* GaAl3Sb3As (Pmm2), -0.75% biaxial strain in the (100) plane: revTPSS energy difference ΔE with respect to the unstrained lattice 1.151 meV atom⁻¹, average in-plane stress (σ_xx + σ_yy)/2 (tensile > 0) -0.886 GPa